DFT results

With GGA-PBEsol, we obtain for an isolated Mo adatom on Mo(110) with 0.25 ML of Sn substituted into the surface layer (remark: not checked against measurements; the added element's arrangement is assumed) a hopping barrier along the easiest diffusion direction of 1.644 eV and an energy barrier for the exchange mechanism with a surface atom of 2.106 eV.
Calculations on a single Ru adatom on Ru(0001) with Ti in a quarter of its top layer with r²SCAN+rVV10 (remark: not checked against measurements; the added element's arrangement is assumed) yield a hopping barrier along the easiest diffusion direction of 0.701 eV.